Q: What does PBEsol give for Zr replacing Cu at the (211) twin in θ CuAl2 (solute coverage of one atom per 0.74 nm²) (remark: not checked against measurements; a lower, rearranged form isn't counted; the solute relaxes over 1 Å off that site)?
A: The ΔE_seg for the lowest-energy segregation site, bulk CuAl2 substitutional reference (negative = attractive) is -1.00 eV.